First-principles data

Compound	Space group	Functional	Shear modulus [GPa]	Young's modulus [GPa]
Tl3InZr2O10	P21/m	DFT (r2SCAN)	46	124
RuCu	R-3m	DFT (r2SCAN)	99	259
ordered Hf0.5Zr0.5O2	Pban	DFT (r2SCAN)	65	175
TiGe	Fm-3m	DFT (r2SCAN)	38	102